Calculated properties

With HISS, we obtain for V_O near the a-Al2O3/a-In3GaZn2O8 interface (d = 6.8 Å from interface 1 into a-In3GaZn2O8, first shell 1 Ga / 1 In / 2 Zn) (remark: one site in one model; the glass itself may hold the carrier; includes a wider rearrangement of the stack; not converged with the cell's size; an unsure charge correction; a lower structure may be missing; the same calculation in HSE06 missed its lab check) a transition level above valence band of amorphous In3GaZn2O8 (+2/0) of 2.87 eV.

Calculations on V_O near the a-HfO2/a-In3GaZn2O8 interface (site with 3 Ga and 1 Zn neighbors in amorphous In3GaZn2O8, 5.0 Å away from interface 1) with HSE06 (remark: one site in one model; one charge is only metastable; the glass itself may hold the carrier; the defect moves or rebonds away from this site; a lower structure may be missing; this method missed its lab check) yield a transition level above valence band of amorphous In3GaZn2O8 (+2/0) of 3.08 eV, a transition level below conduction band of amorphous In3GaZn2O8 (+2/0) of -0.82 eV, a transition level above valence band of amorphous HfO2 (+2/0) of 3.29 eV and a transition level below conduction band of amorphous HfO2 (+2/0) of 2.26 eV.